optB88-vdW//rev-vdW-DF2 predicts that the reaction Co(acac)3(g) + Al(CH3)3(g) → CoAl(s) + 4 CH3CCH(g) + 6 CO(g) + 7 H2(g) (acac: acetylacetonate) (remark: this method missed its lab check, putting depositions too far uphill) has an electronic reaction energy of 16.51 eV, a reaction free energy with each gas at 1 bar (200 °C) of 4.06 eV, a reaction free energy with each gas at 1 bar (300 °C) of 1.90 eV and a reaction free energy with each gas at 1 bar (400 °C) of -0.26 eV. HSE06 (partly with r²SCAN force constants) + T-matrix and Boltzmann transport predicts that Ca_{In} in zinc blende InAs (F-43m) (defect charge -1, conc. 1E20 cm-3, temp. 300 K, relaxation-time approx., w/o free-carrier scattering) (remark: the same calculation in r2SCAN missed its lab check on dopants that give free carriers; the defect's scattering is probably a little low) has a phonon frequency (below which 50% of the heat is carried) of 0.86 THz and a phonon mean free path (below which 50% of the heat is carried) of 280 nm. RPBE//r²SCAN+rVV10 gives the reaction HfH2* + F* + SiH4(g) → HfH3* + SiH3F(g) at a top Hf atom (originally bonded to 6 F) on amorphous HfF4 (1.39 nm² slab cell) (remark: not checked against measurements; includes a rearrangement of the surface; one site of one small amorphous model) a reaction energy of the ligand's uptake of 0.47 eV. PBEsol gives interstitial Si in TiSi2 (Cmcm) (remark: the same calculation in r2SCAN missed its lab check on diffusion in compounds) a migration barrier (along a) of 0.86 eV, an activation energy of diffusion, formation plus migration (along a, stoichiometric crystal at 300 °C) of 5.23 eV, a migration barrier (along b) of 1.43 eV, an activation energy of diffusion, formation plus migration (along b, stoichiometric crystal at 300 °C) of 5.80 eV, a migration barrier (along c) of 0.93 eV and an activation energy of diffusion, formation plus migration (along c, stoichiometric crystal at 300 °C) of 5.29 eV. HSE06 gives Zn_{Si} in α-quartz SiO2 (P3221) (charge -1, spin 1/2, about C2 symmetry, nucleus: Si with 4 O at 1.59 to 1.63 Å, 1.59 Å from the atom with the most spin, mean of 2 alike) a net spin on the atom (in its Voronoi cell) of 0.001 electrons, a net s spin on the atom (in its PAW sphere) of -0.001 electrons, a net p spin on the atom (in its PAW sphere) of -0.001 electrons and a net d spin on the atom (in its PAW sphere) of 0.002 electrons. PBEsol on HSE06 geometries predicts that Zn_{Si}–Fe_{i} in Si-I (charge 0, spin 2, about Cs symmetry, nucleus: Si with 3 Si at 2.35 to 2.39 Å, 1 Zn at 2.47 Å and 1 Fe at 2.56 Å, 2.56 Å from the atom with the most spin, mean of 2 alike) has a net spin on the atom (in its Voronoi cell) of 0.122 electrons. transition-state theory with Eckart tunneling on ωB97M-V//ωB97X-D3(BJ) predicts that the gas-phase metathesis Si(CH3)3(N(CH3)2) + AlH3 → SiH(CH3)2(N(CH3)2) + AlH2(CH3) (remark: not checked against measurements) has a log10 of the reaction probability per collision (100 °C, high-pressure limit) of -16.5, a log10 of the reaction probability per collision (200 °C, high-pressure limit) of -14.3, a log10 of the reaction probability per collision (300 °C, high-pressure limit) of -12.9 and a log10 of the reaction probability per collision (400 °C, high-pressure limit) of -11.9. r2SCAN predicts that interstitial H in amorphous Ga-Zn oxide (Ga:Zn = 1:1) (mean over sites, Fermi level at the conduction band minimum, against ½H2) (remark: a learned potential made the glass; not checked against measurements) has a formation energy (charge +1) of -0.34 eV and a formation energy (charge -1, counting only the hydride at -1) of 0.77 eV.